First-principles data

PBEsol gives Cl interstitial at the (1/2)⟨110⟩ dislocation of 60° character in Rh in Fm-3m, #225 (Burgers vector b = 1/2⟨110⟩, ξ = ⟨110⟩, glide on (111), linear defect density of 1 per 8.0 Å) a distance from Cl to its nearest atom (in the bulk) of 2.13 Å and a Löwdin charge of Cl (in the bulk) of 0.61 e.